Computed values

Mn7Ni5Al4 (P-43m, no. 215) by DFT-r2SCAN → D_calc 6.43 g/cm^3, energy relative to competing phases 37 meV/atom, cohesive energy 4.11 eV atom⁻¹, density of states at the Fermi level 0.61 per eV per atom
Cd4BeS5 (I-4), (132) surface by DFT-r2SCAN → specific surface energy 0.49 J m⁻²
Na2Tl5Ag3Mg2Hg2S14 (C222, no. 21) by DFT-r2SCAN → tensile modulus 35 GPa
Cs3(CO3)Cl (R-3c) by r2SCAN+rVV10 → elongation of the Wulff polyhedron 1, Wulff shape flatness 2.24, Wulff area fraction of the main facet family 73 %, Wulff-averaged surface energy 0.20 J m⁻², E_f of a 5 nm nanoparticle -1.933 eV atom⁻¹, degree of sphericity of the equilibrium crystal habit 0.81
(111)-oriented LiCa2Si3 surface (Fmmm, no. 69) by RPBE → RPBE-calculated nitrogen adsorption energy ΔE_N* -0.59 eV
CaSiN2 (Pbca) by PBEsol, at the ground state's structure → estimated EC − E_5d(Ce³⁺) 1.32 eV
(100)-oriented CuAl3PN5 surface (P2_1, no. 4) by DFT-r2SCAN → specific surface energy 1.91 J m⁻²
La32Sb31 (Pm-3m, no. 221), spin-restricted by DFT-r2SCAN → theoretical band gap Eg 0.00 eV
monoclinic Cu3SbS3 by DFT-r2SCAN → D_calc 5.09 g/cm^3, energy relative to competing phases 44 meV/atom, cohesive energy 3.56 eV atom⁻¹; vs observed: density 5.1 g/cm³ (skinnerite, calculated from X-ray cell)
AcPd2Pb (Pmma, no. 51) by DFT-r2SCAN → D_calc 10.96 g/cm^3, energy relative to competing phases -56 meV/atom, cohesive energy 4.40 eV atom⁻¹, density of states at the Fermi level 0.39 per eV per atom
CoNi3Ge4 (Pm, no. 6) by DFT-r2SCAN → rigidity modulus 74 GPa, tensile modulus 191 GPa
BiRuS (P2_1/c, no. 14) by DFT-r2SCAN → D_calc 9.61 g/cm^3, energy relative to competing phases -8 meV/atom, cohesive energy 4.20 eV atom⁻¹